crystal	symmetry	method	remark	result
monoclinic SnSrCs2GeSe4	Cm	r2SCAN meta-GGA	-	formation energy from the elements -1.21 eV per atom
monoclinic ordered In2SSe1.5Te0.5	Pm	HLE17	doubtful	hole effective mass (harmonic mean over directions) 0.599 m_e